| crystal | symmetry | functional | remark | result |
|---|---|---|---|---|
| K2AgYI6 | R3, no. 146 | WC | - | hole mass (harmonic mean over directions) 0.794 m_e |
| Pb2CdTeO6 | Fm-3m, no. 225 | DFT-PBEsol | doubtful | hole mass (harmonic mean over directions) 1.664 m_e |
| Ba3Hf2S7 | I4/mmm, no. 139 | TASK | - | hole mass (harmonic mean over directions) 0.879 m_e |
| TiSn2S3Se3 | P3m1 | rVV10 | doubtful: the gap is so narrow that the bands may be inverted | hole mass (harmonic mean over directions) 0.196 m_e |
| KBeSb | P-6m2 | AM05 | - | hole mass (harmonic mean over directions) 0.304 m_e; shear modulus (Hill average) 23.04 GPa; Young's modulus (Hill average) 55.61 GPa; elastic constant C11 98.23 GPa; elastic constant C12 24.82 GPa |
| TiW2O8 | P-3m1, no. 164 | r²SCAN+rVV10 | - | hole mass (harmonic mean over directions) 3.295 m_e |
| half-Heusler HfPtGe | - | DFT-r2SCAN | - | hole mass (harmonic mean over directions) 0.306 m_e |
| AlB4N5 | I-4, no. 82 | DFT-PBEsol | - | hole mass (harmonic mean over directions) 0.596 m_e; shear modulus (Hill average) 268.6 GPa; Young's modulus (Hill average) 635.0 GPa; elastic constant C11 646.5 GPa; elastic constant C12 145.8 GPa |
| CsLaSeTe | R3m | DFT-r2SCAN | - | hole mass (harmonic mean over directions) 0.625 m_e |
| SnPbGe2Si8 | P1, no. 1 | TASK | - | hole mass (harmonic mean over directions) 0.160 m_e |
| In2CdF4 | I4/mmm | rVV10 | - | hole mass (harmonic mean over directions) 0.758 m_e; shear modulus (Hill average) 18.54 GPa; Young's modulus (Hill average) 47.22 GPa; elastic constant C11 68.71 GPa; elastic constant C12 44.13 GPa |
| SnHfO3 | P21/m, no. 11 | MS2 | - | hole mass (harmonic mean over directions) 1.008 m_e |